The (10-10) facet of Ti3TaIn2 (P-3m1) (12.1 Å film) was studied in DFT-PBEsol, where its work function equals 4.01 eV.
Within DFT-HSE06, the (010) surface of Y3Si (Pnma) (9.0 Å film) is found to have a density of states within about 0.2 eV of the Fermi level of 0.775 states/eV per atom.
A Mn substitutional on Ir in MgIrGe (P4/nmm) (1 in 8) was studied in DFT-HSE06, where its density of states within about 0.4 eV of the Fermi level equals 0.296 states/eV per atom, its spin polarisation near the Fermi level equals 0.79 %, its net spin moment of the cell equals 3.378 μB and its largest spin moment on one atom equals 3.915 μB.
A neutral Mn-on-Ca antisite in CaMnF6 (R-3) (32-atom cell) was studied in DFT-r2SCAN, where its net spin moment of the cell equals 17 μB and its largest spin moment on one atom equals 4.144 μB.
Within DFT-HSE06, CsHg2TlTe3Se (P1) is found to have a median energy of the optical transitions of 4.321 eV.
A neutral Ti vacancy (site 2 of 4) in Ti2SiMoC4 (P3m1) (48-atom cell, from the pure elements) was studied in DFT-PBEsol, where its defect formation energy equals 6.33 eV.
Within DFT-HSE06, the (100) facet of Cd3Hg2S3Se2 (C2) (9.4 Å film) is found to have a surface energy of 0.51 J/m2.
Within DFT-r2SCAN, a Cd substitutional on Sn in Ni2SnAs (Pmmn) (1 in 8) is found to have a density of states within about 0.4 eV of the Fermi level of 0.506 states/eV per atom.